Computed values

Compound & Symmetry & Method & Result & measured \\
\hline
GePt$_5$Sc & P4/mmm & DFT-r2SCAN & net magnetic moment 0.00 μB/atom & - \\
Cl$_2$RbTl & Fm$\bar{3}$m & a fit to the RPA's screening (on r2SCAN's bands) & inverse range of the screening 1.25 Å⁻¹ & - \\
ClHO$_3$ & P1 & r2SCAN+D4 & volume 14.3 Å³/atom & - \\
Lu$_4$O$_5$S & P$\bar{3}$m1 & DFT-r2SCAN & net magnetic moment 0.00 μB/atom & - \\
Cu$_2$Se$_4$SiZn & I$\bar{4}$ & DFT-HSE06 & bulk modulus in HSE06 65 GPa; shear modulus in HSE06 30 GPa; Young's modulus in HSE06 78 GPa & - \\
HBO & Pca21 & DFT-r2SCAN & formation energy -1.42 eV/atom & B3O3H3 (boroxin): formation enthalpy = -1262 kJ/mol (298 K) \\
AlCsO$_4$Ti & F$\bar{4}$3m & DFT-PBE & net magnetic moment 0.00 μB/atom & - \\
AsBeNi$_4$ & P$\bar{6}$ & DFT-r2SCAN & volume 10.7 Å³/atom & - \\